Q: What does GLLB-SC give for B6As5Sb (space group Cm, no. 8) (ε_biax = +1% in the (001) plane)?
A: The hole mass (harmonic mean over directions) is 0.233 m_e.

Task: estimate the DFT (PBEsol) result for Cs2NaMnH6 (space group P-3m1, no. 164) (ε_biax = +3% in the (0001) plane).
Answer: strain normal to the (0001) plane 0.211 %

Q: What does DFT (PBEsol) give for Sc5HfLi4 (space group P4/mmm) (on the lattice of Sc5HfCu4)?
A: The bulk modulus is 75 GPa.

Q: What does SOGGA give for Ag2AuAl (space group P4/mmm, no. 123)?
A: The lowest optical phonon at the zone centre (negative if imaginary) is 81.49 cm⁻¹.